Computed values

* hydroxylated (0001) slab of wurtzite ZnO (bridging OH: 5.6 nm⁻²), C atom (bonded to 3 H and N; one of 2 alike) of intact adsorbed SiMe3(NMe2), coverage 0.92 per nm²: HSE06 ΔSCF on r²SCAN+rVV10 geometries (remark: its lab check passed, but had no case like this; the slab has an unscreened polarization field; the slab's own field lowers the top's lines by roughly 0.2 eV against the substrate's; a bond of the surface opens) E_B(C 1s) (adsorbate-free surface E_vac = 0, calibrated to one experimental line) 289.36 eV
* amorphous HfO2 with 6.7 OH groups/nm², C atom (in C12H33HfN4; bonded to 3 H and N; one of 4 alike) of reacted Hf(NEtMe)4 (turned into C12H33HfN4 (with H from the slab, on O)), coverage 0.42 per nm²: HSE06 ΔSCF on r²SCAN+rVV10 geometries (remark: its lab check passed, but had no case like this; one small patch, and a learned potential made the glass; other products may be lower) E_B(C 1s) (adsorbate-free surface E_vac = 0, calibrated to one experimental line) 289.63 eV
* hydroxylated α-cristobalite SiO2(101) (single silanols, 4.9 OH/nm²), C atom (in C8H21HfN2S; bonded to 2 H, N and C; one of 4 alike) of the adsorbed product of the step O-Hf(NEt2)3* + H2S → O-Hf(NEt2)2(SH)* + HNEt2 (earlier: Hf(NEt2)4 binds at O-H and loses NEt2 as HNEt2), coverage 0.61 per nm²: PBEsol ΔSCF on r²SCAN+rVV10 geometries (remark: its lab check passed, but had no case like this; the product may have lower forms) E_B(C 1s) (adsorbate-free surface E_vac = 0, calibrated to one experimental line) 290.51 eV
* bare 4H-polytype SiC(11-20), C atom (bonded to 3 H and C; one of 2 alike) of intact adsorbed acetylacetone (enol), coverage 0.93 per nm²: PBEsol ΔSCF on r²SCAN+rVV10 geometries (remark: at best metastable, as a reacted form is lower) E_B(C 1s) (adsorbate-free surface E_vac = 0, calibrated to one experimental line) 289.54 eV, C 1s chemical shift referenced to the substrate's own C 1s line 1.44 eV
* bare anatase TiO2(101), C atom (bonded to 2 H and 2 C; one of 2 alike) of intact adsorbed BuSH, coverage 0.86 per nm²: PBEsol ΔSCF on r²SCAN+rVV10 geometries (remark: its lab check passed, but had no case like this) E_B(C 1s) (adsorbate-free surface E_vac = 0, calibrated to one experimental line) 290.19 eV
* clean α-Al2O3(1-102) surface, C atom (bonded to 3 H and C) of intact adsorbed EtSH, coverage 0.82 per nm²: PBEsol ΔSCF on r²SCAN+rVV10 geometries (remark: its lab check passed, but had no case like this; at best metastable, as a reacted form is lower) E_B(C 1s) (adsorbate-free surface E_vac = 0, calibrated to one experimental line) 290.51 eV
* bare (001) surface of C54-TiSi2, C atom (bonded to N and 3 C; C-N 1.49 Å, C-C 1.53 to 1.54 Å) of intact adsorbed W(NtBu)2(NMe2)2, coverage 0.64 per nm²: PBEsol ΔSCF on r²SCAN+rVV10 geometries (remark: its lab check passed, but had no case like this; the thin slab distorts; the surface is metastable, as it has a lower form; partly dissociated, with a bond stretched by over 18%; a bond of the surface opens) E_B(C 1s) (E_F = 0, calibrated to one experimental line) 285.71 eV
* Ge(111), with one H on each top Ge atom, C atom (in C6H18HfN3; bonded to 3 H and N; one of 6 alike) of the adsorbed product of the step Ge-H* + Hf(NMe2)4 → Ge-Hf(NMe2)3* + HNMe2, coverage 0.80 per nm²: PBEsol ΔSCF on r²SCAN+rVV10 geometries (remark: its lab check passed, but had no case like this; the product may have lower forms) E_B(C 1s) (adsorbate-free surface E_vac = 0, calibrated to one experimental line) 290.74 eV
* TiN(111) with a complete NH monolayer at the would-be N positions, C atom (in C8H24N4Ta; bonded to 3 H and N; one of 8 alike) of the adsorbed product of the step N-H* + Ta(NMe2)5 → N-Ta(NMe2)4* + HNMe2, coverage 1.08 per nm²: PBEsol ΔSCF on r²SCAN+rVV10 geometries (remark: its lab check passed, but had no case like this; an idealized termination; the product may have lower forms; the hole is probably overscreened in this small cell) E_B(C 1s) (E_F = 0, calibrated to one experimental line) 286.15 eV
* adsorbate-free Ir (111) facet, C atom (bonded to H and 2 C, and to Ir of the surface; C-C 1.45 to 1.50 Å, C-surface Ir 2.18 Å) of intact adsorbed Ir(acac)3, coverage 0.63 per nm²: r²SCAN ΔSCF on r²SCAN+rVV10 geometries (remark: its lab check passed, but had no case like this) E_B(C 1s) (E_F = 0, calibrated to one experimental line) 283.74 eV
* (001)-oriented monoclinic ZrO2 after surface hydroxylation (7.5 × 10¹⁴ OH/cm² in bridging sites), C atom (in C9H24N3Zr; bonded to 2 H, N and C; one of 3 alike) of the adsorbed product of the step O-H* + Zr(NEtMe)4 → O-Zr(NEtMe)3* + HNEtMe, coverage 0.93 per nm²: HSE06 ΔSCF on r²SCAN+rVV10 geometries (remark: its lab check passed, but had no case like this; the product may have lower forms) E_B(C 1s) (adsorbate-free surface E_vac = 0, calibrated to one experimental line) 290.50 eV
* clean NiSi(010) surface (indexed in Pnma with b as the shortest axis), C atom (bonded to H, O and 2 C) of intact adsorbed AlMe2(OiPr), coverage 0.44 per nm²: PBEsol ΔSCF on r²SCAN+rVV10 geometries (remark: its lab check passed, but had no case like this; the thin slab distorts; the surface is metastable, as it has a lower form; at best metastable, as a reacted form is lower) E_B(C 1s) (E_F = 0, calibrated to one experimental line) 286.67 eV
* diamond(100)-2×1, clean, symmetric-dimer model, surface C atom (bonded to 3 C, and to Cl of the adsorbate; 0.1 Å above the adsorbate-free surface's top heavy atom) beside reacted SiCl4 (split into Cl3Si (on C) and Cl (on C)), coverage 0.99 per nm²: PBEsol ΔSCF on r²SCAN+rVV10 geometries (remark: its lab check passed, but had no case like this; other products may be lower) E_B(C 1s) (adsorbate-free surface E_vac = 0, calibrated to one experimental line) 292.02 eV, C 1s chemical shift referenced to the substrate's own C 1s line 0.96 eV
* bare Mo(110), C atom (bonded to 2 H, and to 3 Mo of the surface) of intact adsorbed CH2, coverage 0.89 per nm²: RPBE ΔSCF on r²SCAN+rVV10 geometries E_B(C 1s) (E_F = 0, calibrated to one experimental line) 283.46 eV
* pristine β-Si3N4(0001), C atom (in C8H12Pt; bonded to H and 2 C, and to Si of the surface) of reacted Pt(MeCp)Me3 (split into C9H15Pt (on N and Si) and H (on N)), coverage 0.67 per nm²: r²SCAN ΔSCF on r²SCAN+rVV10 geometries (remark: its lab check passed, but had no case like this; the surface is metastable, as it has a lower form; other products may be lower) E_B(C 1s) (adsorbate-free surface E_vac = 0, calibrated to one experimental line) 289.83 eV
* adsorbate-free Cu (111) facet, C atom (in CH3; bonded to 3 H, and to 3 Cu of the surface) of the adsorbed product of the step InMe3 → InMe2* + Me*, coverage 1.14 per nm²: PBEsol ΔSCF on r²SCAN+rVV10 geometries (remark: its lab check passed, but had no case like this; the product may have lower forms) E_B(C 1s) (E_F = 0, calibrated to one experimental line) 283.74 eV
* bare W(110), C atom (bonded to H and 2 C, and to 3 W of the surface) of intact adsorbed tricarbonyl(1,3-cyclohexadiene)ruthenium, coverage 0.88 per nm²: r²SCAN ΔSCF on r²SCAN+rVV10 geometries (remark: its lab check passed, but had no case like this; partly dissociated, with a bond stretched by over 18%) E_B(C 1s) (E_F = 0, calibrated to one experimental line) 284.87 eV
* OH-terminated GaN(0001) with H2O replacing OH on one in four of the top Ga atoms, C atom (in C5HF6O2, which has no bond to the surface; bonded to H and 2 C) of reacted hexafluoroacetylacetone (enol) (split into C5HF6O2 (with no bond to the surface) and H (on O)), coverage 0.95 per nm²: PBEsol ΔSCF on r²SCAN+rVV10 geometries (remark: its lab check passed, but had no case like this; the slab has an unscreened polarization field; the surface is metastable, as it has a lower form; the slab's own field lowers the top's lines by roughly 0.2 eV against the substrate's; other products may be lower) E_B(C 1s) (adsorbate-free surface E_vac = 0, calibrated to one experimental line) 289.47 eV
* bare (100)-oriented silicon surface with asymmetric dimers in a primitive (2×2) pattern, C atom (bonded to 3 H and C; one of 4 alike) of intact adsorbed Hf(NEtMe)4, coverage 0.42 per nm²: PBEsol ΔSCF on r²SCAN+rVV10 geometries (remark: its lab check passed, but had no case like this) E_B(C 1s) (adsorbate-free surface E_vac = 0, calibrated to one experimental line) 290.29 eV
* Ru(0001)-(2×2) with 0.25 ML of O in hcp sites, C atom (in C12H9Co2O6; bonded to O and Co, and to 3 Ru of the surface; one of 2 alike) of reacted dicobalt hexacarbonyl tert-butylacetylene (split into C12H9Co2O6 (on O and Ru) and H (on Ru)), coverage 0.57 per nm²: r²SCAN ΔSCF on r²SCAN+rVV10 geometries (remark: its lab check passed, but had no case like this; other products may be lower) E_B(C 1s) (E_F = 0, calibrated to one experimental line) 285.31 eV
* bixbyite-phase In2O3(111) after hydroxylation, with 3.4 OH/nm² in bridging positions, C atom (in C2H3O2; bonded to 3 H and C) of reacted acetic acid (split into C2H3O2 (on In) and H (on O)), coverage 0.56 per nm²: HSE06 ΔSCF on r²SCAN+rVV10 geometries (remark: other products may be lower) E_B(C 1s) (adsorbate-free surface E_vac = 0, calibrated to one experimental line) 290.05 eV
* bare amorphous InGaZnO4 substrate, C atom (in C2H6N; bonded to 3 H and N; C-N 1.48 Å; one of 2 alike) of the adsorbed product of the step Hf(NMe2)3* → Hf(NMe2)2* + NMe2* (earlier: Hf(NMe2)4 dissociates at its bond to NMe2), coverage 0.86 per nm²: r²SCAN ΔSCF on r²SCAN+rVV10 geometries (remark: its lab check passed, but had no case like this; one small patch, and a learned potential made the glass; the product may have lower forms) E_B(C 1s) (adsorbate-free surface E_vac = 0, calibrated to one experimental line) 291.57 eV
* bare Pt(111), C atom (in C2H6In; bonded to 3 H and In; one of 2 alike) of the adsorbed product of the step InMe3 → InMe2* + Me*, coverage 0.94 per nm²: r²SCAN ΔSCF on r²SCAN+rVV10 geometries (remark: its lab check passed, but had no case like this; the program warned about the relaxation's electronic state; the product may have lower forms) E_B(C 1s) (E_F = 0, calibrated to one experimental line) 282.48 eV
* β-phase Ga2O3 (010) facet with a hydroxyl layer of 5.8 terminally bound and 5.8 bridge-bonded OH per nm², C atom (in C4H10AlO; bonded to 3 H and C; one of 2 alike) of the adsorbed product of the step O-H* + AlMe2(OiPr) → O-AlMe(OiPr)* + CH4, coverage 0.73 per nm²: HSE06 ΔSCF on r²SCAN+rVV10 geometries (remark: its lab check passed, but had no case like this; the product may have lower forms) E_B(C 1s) (adsorbate-free surface E_vac = 0, calibrated to one experimental line) 289.75 eV
* adsorbate-free Pd (111) facet, C atom (bonded to 2 H and 2 C; one of 2 alike) of intact adsorbed Ru(EtCp)2, coverage 0.95 per nm²: r²SCAN ΔSCF on r²SCAN+rVV10 geometries (remark: its lab check passed, but had no case like this; partly dissociated, with a bond stretched by over 18%) E_B(C 1s) (E_F = 0, calibrated to one experimental line) 284.56 eV
* bixbyite-phase Y2O3(111) after hydroxylation, with 3.1 OH/nm² in bridging positions, C atom (in C3H9Si; bonded to 3 H and Si; C-Si 1.87 Å; one of 2 alike) of reacted SiMe3Cl (split into C3H9Si (on O) and Cl (on Y)), coverage 0.52 per nm²: PBEsol ΔSCF on r²SCAN+rVV10 geometries (remark: its lab check passed, but had no case like this; other products may be lower) E_B(C 1s) (adsorbate-free surface E_vac = 0, calibrated to one experimental line) 288.24 eV
* bare InP(110) surface, C atom (bonded to 3 H and Si; one of 3 alike) of intact adsorbed SiMe3(NMe2), coverage 0.68 per nm²: r²SCAN ΔSCF on r²SCAN+rVV10 geometries (remark: its lab check passed, but had no case like this) E_B(C 1s) (adsorbate-free surface E_vac = 0, calibrated to one experimental line) 289.49 eV
* bare Cu2O(111), C atom (bonded to O and Mo, and to O and 2 Cu of the surface) of intact adsorbed Mo(CO)6, coverage 0.81 per nm²: HSE06 ΔSCF on r²SCAN+rVV10 geometries (remark: its lab check passed, but had no case like this; another termination may be more stable; the surface is metastable, as it has a lower form; partly dissociated, with a bond stretched by over 18%; includes a rearrangement of the slab; a bond of the surface opens; less sure, as electrons probably drifted into a level that the hole pulls down) E_B(C 1s) (adsorbate-free surface E_vac = 0, calibrated to one experimental line) 292.83 eV
* adsorbate-free Al (111) facet, C atom (in CO; bonded to O, and to 3 Al of the surface) of the adsorbed product of the step Co(C5H5)(CO)* → Co(C5H5)* + CO* (earlier: CoCp(CO)2 dissociates at its bond to CO), coverage 0.91 per nm²: r²SCAN ΔSCF on r²SCAN+rVV10 geometries (remark: its lab check passed, but had no case like this; the product may have lower forms) E_B(C 1s) (E_F = 0, calibrated to one experimental line) 284.49 eV